Crystal	Space group	Case	Method	Remark	Result
rocksalt AgF	Fm-3m	electrons	HSE06 + SOC	-	highest power factor normalised by the relaxation time at 300 K 2.7 ×10¹⁰ W/(m K² s); highest power factor normalised by the relaxation time at 600 K 7.7 ×10¹⁰ W/(m K² s); highest power factor normalised by the relaxation time at 900 K 14 ×10¹⁰ W/(m K² s)
P	P-3m1	electrons	r2SCAN + SOC	The undoped crystal's own electrons and holes change the coefficient by 10 μV/K or more up to 10¹⁹ per cm³ at 600 K and up to 10²⁰ at 900 K, and the second set's often at heavier doping and lower temperature too. Those values hang on the gap, and on giving electrons and holes the same relaxation time. r2SCAN usually makes a gap too narrow. HSE06 gives these bands a gap of 0.81 eV	(PF/τ)_max (300 K, abs(S) ≥ 100 μV/K) 22 ×10¹⁰ W/(m K² s)